DFT results

CdY₂S₄ (I4̄2d, tetragonal) by PET-OMAD-S (machine-learned potential) => lowest optical phonon at the zone centre (negative if imaginary) 15.83 cm⁻¹